DFT results

At the r²SCAN+rVV10 + harmonic transition-state theory on rescaled rev-vdW-DF2 geometries and vibrations level, outward O diffusion at Ru(0001) (the most weakly bound atom of an adsorbed layer of 15.7 O atoms/nm² (9 per cell), with the others left on the surface, from its most stable site up to 2.15 Å deep to that on the surface) (remark: not checked against measurements) shows a log₁₀ k (T = 200 °C, k in s⁻¹) of -15.2, a log₁₀ k (T = 300 °C, k in s⁻¹) of -10.2 and a log₁₀ k (T = 400 °C, k in s⁻¹) of -6.8.

According to transition-state theory on r²SCAN+rVV10, the reaction Si-CH3 + HBr → Si-Br + CH4 of one molecule with one Si-CH3 bond in low-k organosilicate glass (SiCOH) with a 1:3 CH3:Si ratio (Si<sub>30</sub>C<sub>10</sub>O<sub>55</sub>H<sub>30</sub> supercell) (at one 1.83 Å bond picked as typical, with the attacked Si bonded to 3 O and 1 C, and the leaving C to 3 H and 1 Si at angles of 110°, 111° and 111° to the bond) (remark: not checked against measurements; the glass is a bond-switching model; may be several orders of magnitude too high; no tunnelling or back reaction) has a log10 of the first-order rate constant in s⁻¹ at 25 °C for a molecule adjacent to the bond of -19.3 and a log10 of the rate in s⁻¹, normalized per bond, at the equilibrium gas loading for 1 bar and 25 °C of -24.9.

At the rev-vdW-DF2 + harmonic transition-state theory level, outward diffusion of H at the Al/Ru-terminated RuAl(110) surface (the most weakly bound atom of an adsorbed layer of 10.5 H atoms/nm² (8 per cell), with the others left on the surface, from its most stable site up to 2.15 Å deep to that on the surface, no tunneling) (remark: not checked against measurements) shows a log₁₀ k (T = 200 °C, k in s⁻¹) of 13.0, a log₁₀ k (T = 300 °C, k in s⁻¹) of 13.1 and a log₁₀ k (T = 400 °C, k in s⁻¹) of 13.1.

According to transition-state theory on r²SCAN+rVV10, the reaction Si-O + H2 → Si-H + H-O of one molecule with one Si-O bond in a-MgSiO<sub>3</sub> (at one 1.65 Å bond picked for a low transition state, with the attacked Si bonded to 4 O, and the leaving O to 1 Si and 2 Mg at angles of 93° and 113° to the bond) (remark: not checked against measurements; a learned potential made the glass; other bonds change too; may be several orders of magnitude too high; the search is unsure in glasses with a metal; the highest of 2 saddles; rough, as the saddle's unstable mode wasn't resolved; no tunnelling or back reaction) has a log10 of the first-order rate constant in s⁻¹ at 25 °C for a molecule adjacent to the bond of -14.3 and a log10 of the rate in s⁻¹, normalized per bond, at the equilibrium gas loading for 1 bar and 25 °C of -23.4.

According to transition-state theory on r²SCAN+rVV10, the reaction Si-N + HCl → Si-Cl + H-N of one molecule with one Si-N bond in a-Si<sub>4</sub>O<sub>5</sub>N<sub>2</sub> (at one 1.84 Å bond picked for a low product, with the attacked Si bonded to 3 O and 1 N, and the leaving N to 3 Si at angles of 110° and 142° to the bond) (remark: not checked against measurements; a learned potential made the glass; may be several orders of magnitude too high; no tunnelling or back reaction) has a log10 of the first-order rate constant in s⁻¹ at 25 °C for a molecule adjacent to the bond of 11.9 and a log10 of the rate in s⁻¹, normalized per bond, at the equilibrium gas loading for 1 bar and 25 °C of -24.0.

According to transition-state theory on r²SCAN+rVV10, the reaction Al-O + H2 → Al-H + H-O of one molecule with one Al-O bond in a-Al<sub>3</sub>O<sub>3</sub>N (at one 1.74 Å bond picked for a low transition state, with the attacked Al bonded to 3 O and 1 N, and the leaving O to 3 Al at angles of 117° and 126° to the bond) (remark: not checked against measurements; a learned potential made the glass; the search is unsure in glasses with a metal; the attacked bond doesn't fully break; no tunnelling or back reaction) has a log10 of the first-order rate constant in s⁻¹ at 400 °C for a molecule adjacent to the bond of 7.4, a log10 of the rate in s⁻¹, normalized per bond, at the equilibrium gas loading for 1 bar and 400 °C of -3.8, a log10 of the first-order rate constant in s⁻¹ at 900 °C for a molecule adjacent to the bond of 9.5 and a log10 of the rate in s⁻¹, normalized per bond, at the equilibrium gas loading for 1 bar and 900 °C of 0.5.

At the transition-state theory on r²SCAN+rVV10 level, the reaction Sn-O + CH3OH → Sn-OCH3 + H-O of one molecule with one Sn-O bond in amorphous SnO2 (at one 1.93 Å bond picked for a low transition state, with the attacked Sn bonded to 5 O, and the leaving O to 2 Sn at an angle of 141° to the bond) (remark: not checked against measurements; a learned potential made the glass; other bonds change too; the search is unsure in glasses with a metal; the attacked bond doesn't fully break; no tunnelling or back reaction) shows a log10 of the first-order rate constant in s⁻¹ at 400 °C for a molecule adjacent to the bond of 9.5, a log10 of the rate in s⁻¹, normalized per bond, at the equilibrium gas loading for 1 bar and 400 °C of -8.0, a log10 of the first-order rate constant in s⁻¹ at 900 °C for a molecule adjacent to the bond of 11.1 and a log10 of the rate in s⁻¹, normalized per bond, at the equilibrium gas loading for 1 bar and 900 °C of -3.5.

At the rev-vdW-DF2 + harmonic transition-state theory level, outward O diffusion at Pd(111) (the most weakly bound atom of an adsorbed layer of 10.1 O atoms/nm² (6 per cell), with the others left on the surface, from its most stable site up to 2.15 Å deep to that on the surface) (remark: not checked against measurements; a host atom moved far off its site; metastable, as a structure with a displaced host atom lies lower; the highest saddle may be that of a move along the surface; rough, as the saddle is mainly a motion of other atoms; the saddle leads to a state with another adatom moved) shows a log₁₀ k (T = 200 °C, k in s⁻¹) of 5.4, a log₁₀ k (T = 300 °C, k in s⁻¹) of 6.8 and a log₁₀ k (T = 400 °C, k in s⁻¹) of 7.8.

According to RPBE + harmonic transition-state theory on rescaled rev-vdW-DF2 geometries and vibrations, inward migration of H at the (100) surface of ferromagnetic Ni (1.8 H atoms/nm², from its most stable site on the surface to that up to 2.15 Å deep, no tunneling) (remark: the same calculation in rev-vdW-DF2 missed its lab check) has a log₁₀ k (T = 200 °C, k in s⁻¹) of 1.6, a log₁₀ k (T = 300 °C, k in s⁻¹) of 3.5 and a log₁₀ k (T = 400 °C, k in s⁻¹) of 4.9.

At the r²SCAN+rVV10 + harmonic transition-state theory on rescaled rev-vdW-DF2 geometries and vibrations level, F migration at Ir(111) (toward the bulk) (1.7 F atoms/nm², from its most stable site on the surface to that 2.15 to 4.3 Å deep) (remark: not checked against measurements; the saddle leads to a state with a displaced host atom) shows a log₁₀ k (T = 200 °C, k in s⁻¹) of -61.0, a log₁₀ k (T = 300 °C, k in s⁻¹) of -48.2 and a log₁₀ k (T = 400 °C, k in s⁻¹) of -39.3.

According to RPBE + harmonic transition-state theory on rescaled rev-vdW-DF2 geometries and vibrations, outward diffusion of N at the Nb(110) surface (1.6 N atoms/nm², from its most stable site 2.15 to 4.3 Å deep to that up to 2.15 Å deep) (remark: the same calculation in rev-vdW-DF2 missed its lab check) has a log₁₀ k (T = 200 °C, k in s⁻¹) of -5.7, a log₁₀ k (T = 300 °C, k in s⁻¹) of -2.4 and a log₁₀ k (T = 400 °C, k in s⁻¹) of -0.1.

According to BEEF-vdW + harmonic transition-state theory on rescaled rev-vdW-DF2 geometries and vibrations, inward hopping of H at the Si termination of ZrSi<sub>2</sub>(021) (axes c < a < b, 1.6 H atoms/nm², from its most stable site on the surface to that up to 2.58 Å deep, no tunneling) (remark: not checked against measurements) has a log₁₀ k (T = 200 °C, k in s⁻¹) of 2.9, a log₁₀ k (T = 300 °C, k in s⁻¹) of 4.7 and a log₁₀ k (T = 400 °C, k in s⁻¹) of 5.9.

At the r²SCAN+rVV10 + harmonic transition-state theory on rescaled rev-vdW-DF2 geometries and vibrations level, B out-diffusion at the Si-terminated C49-TiSi<sub>2</sub>(021) surface (axes a < c < b, 1.2 B atoms/nm², from its most stable site 2.37 to 4.73 Å deep to that up to 2.37 Å deep) (remark: not checked against measurements; the real surface would probably be partly covered by its own adatoms; a host atom moved far off its site; the saddle leads to a state with a displaced host atom) shows a log₁₀ k (T = 200 °C, k in s⁻¹) of -1.2, a log₁₀ k (T = 300 °C, k in s⁻¹) of 1.3 and a log₁₀ k (T = 400 °C, k in s⁻¹) of 3.0.

According to RPBE + harmonic transition-state theory on rescaled rev-vdW-DF2 geometries and vibrations, H migration at Ti(0001) (toward the bulk) (1.9 H atoms/nm², from its most stable site on the surface to that up to 2.15 Å deep, no tunneling) (remark: the same calculation in rev-vdW-DF2 missed its lab check; magnetic, but relaxed without spin) has a log₁₀ k (T = 200 °C, k in s⁻¹) of 2.2, a log₁₀ k (T = 300 °C, k in s⁻¹) of 4.1 and a log₁₀ k (T = 400 °C, k in s⁻¹) of 5.5.

According to transition-state theory on r²SCAN+rVV10, the reaction Si-Si + H2S → Si-SH + H-Si of one molecule with one Si-Si bond in silicon (amorphous, hydrogenated, 10 at.% H, cell formula H<sub>12</sub>Si<sub>108</sub>) (at one 2.36 Å bond picked as typical, with the attacked Si bonded to 4 Si, and the leaving Si to 4 Si at angles of 88°, 102° and 111° to the bond) (remark: not checked against measurements; a learned potential made the glass; other bonds change too; may be several orders of magnitude too high; includes the molecule's move from another atom, where it may react more easily; no tunnelling or back reaction) has a log10 of the first-order rate constant in s⁻¹ at 25 °C for a molecule adjacent to the bond of 7.4.

At the r²SCAN+rVV10 + harmonic transition-state theory on rescaled rev-vdW-DF2 geometries and vibrations level, outward B diffusion at NiAl(100) (Al-terminated) (1.5 B atoms/nm², from its most stable site 2.15 to 4.3 Å deep to that up to 2.15 Å deep) (remark: not checked against measurements; run without spin, though it may be magnetic; a lower route may have been missed) shows a log₁₀ k (T = 200 °C, k in s⁻¹) of 10.2, a log₁₀ k (T = 300 °C, k in s⁻¹) of 10.7 and a log₁₀ k (T = 400 °C, k in s⁻¹) of 11.0.

At the RPBE + harmonic transition-state theory on rescaled rev-vdW-DF2 geometries and vibrations level, N diffusion from a deeper to a shallower site at Si/Ti-terminated TiSi(210) (axes b < c < a, 1.0 N atoms/nm², from its most stable site up to 2.15 Å deep to that on the surface) (remark: not checked against measurements; a lower route may have been missed) shows a log₁₀ k (T = 200 °C, k in s⁻¹) of 6.0, a log₁₀ k (T = 300 °C, k in s⁻¹) of 7.2 and a log₁₀ k (T = 400 °C, k in s⁻¹) of 8.1.

According to transition-state theory on r²SCAN+rVV10, the reaction P=O + H2 → P(H)-OH of one molecule with one P=O bond in amorphous Si<sub>28</sub>B<sub>6</sub>P<sub>4</sub>O<sub>75</sub> (BPSG, 3 B : 2 P : 14 Si) (at one 1.46 Å bond picked for a low transition state, with the attacked P bonded to O at 1.46, O at 1.56, O at 1.57 and O at 1.58 Å, and the double bond's O to 1 P) (remark: not checked against measurements; the glass is a bond-switching model; other bonds change too; may be several orders of magnitude too high; the highest of 2 saddles; no tunnelling or back reaction) has a log10 of the first-order rate constant in s⁻¹ at 25 °C for a molecule adjacent to the bond of -8.9 and a log10 of the rate in s⁻¹, normalized per bond, at the equilibrium gas loading for 1 bar and 25 °C of -19.7.

According to transition-state theory on r²SCAN+rVV10, the reaction Si-O + HCl → Si-Cl + H-O of one molecule with one Si-O bond in non-crystalline SiO<sub>2</sub> of normal mass density from a bond-switching simulation (at one 1.61 Å bond picked as typical, with the attacked Si bonded to 4 O, and the leaving O to 2 Si at an angle of 146° to the bond) (remark: not checked against measurements; the glass is a bond-switching model; may be several orders of magnitude too high; the attacked bond doesn't fully break; no tunnelling or back reaction) has a log10 of the first-order rate constant in s⁻¹ at 25 °C for a molecule adjacent to the bond of -6.2 and a log10 of the rate in s⁻¹, normalized per bond, at the equilibrium gas loading for 1 bar and 25 °C of -26.3.

At the BEEF-vdW + harmonic transition-state theory on rescaled rev-vdW-DF2 geometries and vibrations level, S diffusion into the Al/Co-terminated CoAl(110) surface (1.5 S atoms/nm², from its most stable site on the surface to that 2.15 to 4.3 Å deep) (remark: not checked against measurements; the saddle leads to a state with a displaced host atom) shows a log₁₀ k (T = 200 °C, k in s⁻¹) of -70.8, a log₁₀ k (T = 300 °C, k in s⁻¹) of -56.3 and a log₁₀ k (T = 400 °C, k in s⁻¹) of -46.2.

At the RPBE + harmonic transition-state theory on rescaled rev-vdW-DF2 geometries and vibrations level, outward N diffusion at NbSi<sub>2</sub>(10-12) (Si-terminated) (1.0 N atoms/nm², from its most stable site up to 2.15 Å deep to that on the surface) (remark: not checked against measurements) shows a log₁₀ k (T = 200 °C, k in s⁻¹) of 8.3, a log₁₀ k (T = 300 °C, k in s⁻¹) of 9.1 and a log₁₀ k (T = 400 °C, k in s⁻¹) of 9.7.

According to transition-state theory on r²SCAN+rVV10, the reaction W-O + NH3 → W-NH2 + H-O of one molecule with one W-O bond in a-WO<sub>3</sub> (at one 1.69 Å bond picked as typical, with the attacked W bonded to 6 O, and the leaving O to 1 W) (remark: not checked against measurements; a learned potential made the glass; other bonds change too; its cells are open ones, with large voids; the search is unsure in glasses with a metal; includes the molecule's move from another atom, where it may react more easily; the attacked bond doesn't fully break; no tunnelling or back reaction) has a log10 of the first-order rate constant in s⁻¹ at 400 °C for a molecule adjacent to the bond of -2.8 and a log10 of the first-order rate constant in s⁻¹ at 900 °C for a molecule adjacent to the bond of 3.9.

According to rev-vdW-DF2 + harmonic transition-state theory, O diffusion into the Si/Ti-terminated Ti<sub>5</sub>Si<sub>3</sub>(0001) surface (the most weakly bound atom of an adsorbed layer of 10.4 O atoms/nm² (5 per cell), with the others left on the surface, from its most stable site up to 2.15 Å deep to that 2.15 to 4.3 Å deep) (remark: not checked against measurements) has a log₁₀ k (T = 200 °C, k in s⁻¹) of -11.2, a log₁₀ k (T = 300 °C, k in s⁻¹) of -7.0 and a log₁₀ k (T = 400 °C, k in s⁻¹) of -4.1.

According to RPBE + harmonic transition-state theory on rescaled rev-vdW-DF2 geometries and vibrations, outward P diffusion at Rh(111) (1.8 P atoms/nm², from its most stable site 2.15 to 4.3 Å deep to that on the surface) (remark: not checked against measurements; the saddle leads to a state with a displaced host atom) has a log₁₀ k (T = 200 °C, k in s⁻¹) of 5.8, a log₁₀ k (T = 300 °C, k in s⁻¹) of 7.1 and a log₁₀ k (T = 400 °C, k in s⁻¹) of 8.0.

According to rev-vdW-DF2 + harmonic transition-state theory, outward H diffusion at Mo(100) (1.3 H atoms/nm², from its most stable site 2.15 to 4.3 Å deep to that up to 2.15 Å deep, no tunneling) (remark: this method missed its lab check) has a log₁₀ k (T = 200 °C, k in s⁻¹) of 9.4, a log₁₀ k (T = 300 °C, k in s⁻¹) of 10.1 and a log₁₀ k (T = 400 °C, k in s⁻¹) of 10.6.

At the transition-state theory on r²SCAN+rVV10 level, the reaction Si-O + H2 → Si-H + H-O of one molecule with one Si-O bond in a-Al<sub>2</sub>SiO<sub>5</sub> (at one 1.57 Å bond picked for a low transition state, with the attacked Si bonded to 4 O, and the leaving O to 1 Si and 1 Al at an angle of 147° to the bond) (remark: not checked against measurements; a learned potential made the glass; other bonds change too; may be several orders of magnitude too high; the search is unsure in glasses with a metal; the highest of 2 saddles; rough, as the saddle's unstable mode wasn't resolved; the attacked bond doesn't fully break; no tunnelling or back reaction) shows a log10 of the first-order rate constant in s⁻¹ at 25 °C for a molecule adjacent to the bond of -10.6 and a log10 of the rate in s⁻¹, normalized per bond, at the equilibrium gas loading for 1 bar and 25 °C of -19.1.

According to r²SCAN+rVV10 + harmonic transition-state theory on rescaled rev-vdW-DF2 geometries and vibrations, H in-diffusion at the Al-terminated (110) surface of γ-TiAl (indices of the four-atom cell, the most weakly bound atom of an adsorbed layer of 10.2 H atoms/nm² (7 per cell), with the others left on the surface, from its most stable site up to 2.15 Å deep to that 2.15 to 5 Å deep, no tunneling) (remark: not checked against measurements; the slab may have a lower magnetic state) has a log₁₀ k (T = 200 °C, k in s⁻¹) of 7.0, a log₁₀ k (T = 300 °C, k in s⁻¹) of 8.0 and a log₁₀ k (T = 400 °C, k in s⁻¹) of 8.7.

According to transition-state theory on r²SCAN+rVV10, the reaction Hf-O + NH3 → Hf-NH2 + H-O of one molecule with one Hf-O bond in a-Hf<sub>2</sub>Si<sub>2</sub>O<sub>5</sub>N<sub>2</sub> (at one 2.02 Å bond picked for a low transition state, with the attacked Hf bonded to 6 O, and the leaving O to 2 Hf at an angle of 104° to the bond) (remark: not checked against measurements; a learned potential made the glass; other bonds change too; may be several orders of magnitude too high; the search is unsure in glasses with a metal; includes the molecule's move from another atom, where it may react more easily; rough, as the saddle's unstable mode wasn't resolved; no tunnelling or back reaction) has a log10 of the first-order rate constant in s⁻¹ at 25 °C for a molecule adjacent to the bond of 8.5.

At the RPBE + harmonic transition-state theory on rescaled rev-vdW-DF2 geometries and vibrations level, outward diffusion of S at the Si-terminated IrSi(011) surface (axes b < a < c, 1.3 S atoms/nm², from its most stable site up to 2.15 Å deep to that on the surface) (remark: not checked against measurements; metastable, as a structure with a displaced host atom lies over 1 eV lower; a whole plane shifted sideways, so it may depend on the slab's size; a lower route may have been missed; the saddle leads to a state with a displaced host atom) shows a log₁₀ k (T = 200 °C, k in s⁻¹) of 8.2, a log₁₀ k (T = 300 °C, k in s⁻¹) of 9.1 and a log₁₀ k (T = 400 °C, k in s⁻¹) of 9.7.

At the transition-state theory on r²SCAN+rVV10 level, the reaction Ge-O + HBr → Ge-Br + H-O of one molecule with one Ge-O bond in a-GeO<sub>2</sub> (at one 1.74 Å bond picked for a low product, with the attacked Ge bonded to 4 O, and the leaving O to 2 Ge at an angle of 136° to the bond) (remark: not checked against measurements; a learned potential made the glass; may be several orders of magnitude too high; the attacked bond doesn't fully break; no tunnelling or back reaction) shows a log10 of the first-order rate constant in s⁻¹ at 25 °C for a molecule adjacent to the bond of 3.5 and a log10 of the rate in s⁻¹, normalized per bond, at the equilibrium gas loading for 1 bar and 25 °C of 3.2.

At the RPBE + harmonic transition-state theory on rescaled rev-vdW-DF2 geometries and vibrations level, outward diffusion of N at the Al-terminated Al3Ti(110) surface (the most weakly bound atom of an adsorbed layer of 5.7 N atoms/nm² (4 per cell), with the others left on the surface, from its most stable site 2.15 to 5 Å deep to that up to 2.15 Å deep) (remark: not checked against measurements; a lower route may have been missed) shows a log₁₀ k (T = 200 °C, k in s⁻¹) of 4.1, a log₁₀ k (T = 300 °C, k in s⁻¹) of 5.6 and a log₁₀ k (T = 400 °C, k in s⁻¹) of 6.7.

At the transition-state theory on PBE0-D3(BJ) with Lindemann falloff level, the gas-phase reaction CF2C(OH)CHC(CF3)OH → CF2CCHC(CF3)O + H2O (remark: the same calculation in ωB97M-V missed its lab check on main-group rates) shows a log10 of the rate constant in s⁻¹ at 300 °C in 100 Pa of N<sub>2</sub> of -3.6.